r2SCAN predicts that Ag2Au3In (space group Pmmn) has a N(E_F) of 0.28 per eV per atom.

r2SCAN predicts that TiCu (space group P4mm) has a N(E_F) of 0.62 per eV per atom.

r2SCAN predicts that LaZnGa2 (space group Pnma) has a N(E_F) of 0.37 per eV per atom.

r2SCAN gives Sr8Rh3TiO16 (space group I-42m) a N(E_F) of 0.32 per eV per atom.

r2SCAN+rVV10 gives Ba4SbP (space group P4/mmm) a N(E_F) of 0.49 per eV per atom.

r2SCAN gives Mg2TiTaN4 (space group P2/m) a N(E_F) of 0.25 per eV per atom.

r2SCAN gives Pb2EuAtF5 (space group P4/nmm) a N(E_F) of 0.15 per eV per atom.

r2SCAN gives V6MnIn (space group Pm-3) a N(E_F) of 0.60 per eV per atom.

r2SCAN predicts that Sr11Al4Sn3 (space group Fm-3m) has a N(E_F) of 0.23 per eV per atom.

r2SCAN gives Sc2RuPt3Si4 (space group P-4m2) a N(E_F) of 0.32 per eV per atom.

r2SCAN gives LaAuAl (space group Pnma) a N(E_F) of 0.82 per eV per atom.

r2SCAN+rVV10 predicts that Ca6Sn2NS (space group Fm-3m) has a N(E_F) of 0.57 per eV per atom.

r2SCAN predicts that Pd3AuGa4 (space group R3) has a N(E_F) of 0.17 per eV per atom.

r2SCAN predicts that Nb3Ni (space group Cmmm) has a N(E_F) of 0.81 per eV per atom.

r2SCAN gives Sc4NiPd2Zn (space group R-3m) a N(E_F) of 0.73 per eV per atom.

r2SCAN gives Nb3Mn2Ru (space group P4/mmm) a N(E_F) of 0.47 per eV per atom.

r2SCAN predicts that Sc4Ti2Sn3C3 (space group C2/c) has a N(E_F) of 0.33 per eV per atom.

r2SCAN+U predicts that Ca2MgFeO6 (space group C2/m) has a N(E_F) of 0.41 per eV per atom.

r2SCAN gives MgIr6Si4 (space group P-6m2) a N(E_F) of 0.28 per eV per atom.

r2SCAN gives Y2Sc2C (space group P-3m1) a N(E_F) of 0.54 per eV per atom.

r2SCAN+rVV10 predicts that CoTiTe2 (space group Cmce) has a N(E_F) of 0.21 per eV per atom.

r2SCAN predicts that Sr2PtAl7 (space group P-4m2) has a N(E_F) of 0.34 per eV per atom.

r2SCAN predicts that Ta5Nb4Sn2 (space group P-1) has a N(E_F) of 0.81 per eV per atom.

r2SCAN predicts that ScHfZr14 (space group Amm2) has a N(E_F) of 0.97 per eV per atom.

r2SCAN gives Sc6Ru5As (space group Immm) a N(E_F) of 0.32 per eV per atom.

r2SCAN gives Zr3Tc2Au (space group P4/mmm) a N(E_F) of 0.66 per eV per atom.

r2SCAN predicts that Ca3CuAg (space group P2_1/m) has a N(E_F) of 0.62 per eV per atom.

r2SCAN predicts that Ni6InAs (space group P4/mmm) has a N(E_F) of 0.58 per eV per atom.

r2SCAN gives ScMn5Pt6 (space group Cmmm) a N(E_F) of 0.25 per eV per atom.

r2SCAN predicts that Dy5NiPb3 (space group P63/mcm) has a N(E_F) of 0.75 per eV per atom.

r2SCAN predicts that La2CoRu (space group P2_1/m) has a N(E_F) of 0.67 per eV per atom.

r2SCAN gives PdPtGe2 (space group Pmc2_1) a N(E_F) of 0.26 per eV per atom.